DFT results

- bare TiC(100), tetrakis(dimethylamido)hafnium adsorbed on a full inhibitor layer of butanethiol (bound by BuSH → C4H9S* + H*; 2.5 per nm²), 1.21 nm² cell: transition-state theory on r²SCAN+rVV10 (remark: not checked against measurements; with estimated vibrations) Arrhenius activation energy of molecular desorption at 250 °C 0.80 eV, log10 of the pre-exponential factor for molecular desorption in s⁻¹ at 250 °C 19.1, lg(k$_{des}$/s⁻¹), molecular desorption, T = 150 °C 9.6, lg(k$_{des}$/s⁻¹), molecular desorption, T = 250 °C 11.4, lg(k$_{des}$/s⁻¹), molecular desorption, T = 350 °C 12.6